Task: estimate the r2SCAN result for MoW7 [No. 166].
Answer: bulk modulus 315 GPa

Q: What does r2SCAN+rVV10 give for Ag3Au5 [Cmmm]?
A: The bulk modulus is 145 GPa.

Q: What does r2SCAN give for parakeldyshite (ZrNa2Si2O7) [No. 2]?
A: The bulk modulus is 59 GPa.

Task: estimate the r2SCAN+rVV10 result for AgSbS [No. 62].
Answer: bulk modulus 50 GPa

Task: estimate the r2SCAN result for bismuth indate [No. 33].
Answer: bulk modulus 105 GPa

Task: estimate the r2SCAN result for ReMoV2 [No. 225].
Answer: bulk modulus 273 GPa

Task: estimate the r2SCAN result for Ba3Si4P6 [No. 11].
Answer: bulk modulus 55 GPa

Q: What does r2SCAN give for BaMg5Cu2 [Immm]?
A: The bulk modulus is 38 GPa.

Q: What does r2SCAN give for CuAg2SbTe4 [No. 121]?
A: The bulk modulus is 46 GPa.

Q: What does PBEsol give for D023 hafnium trialuminide?
A: The bulk modulus is 111 GPa.

Q: What does PBEsol give for Y2Si3 [P-1]?
A: The bulk modulus is 88 GPa.

Task: estimate the r2SCAN result for Bi2PtPd [No. 164].
Answer: bulk modulus 107 GPa

Task: estimate the r2SCAN result for monoclinic AlNbO4 [C2/m].
Answer: bulk modulus 179 GPa

Q: What does r2SCAN give for Zn2MgCa2 [No. 71]?
A: The bulk modulus is 37 GPa.

Q: What does r2SCAN give for AlInZnTe4 [No. 82]?
A: The bulk modulus is 31 GPa.

Task: estimate the r2SCAN+rVV10 result for sodium carbodiimide [No. 12].
Answer: bulk modulus 50 GPa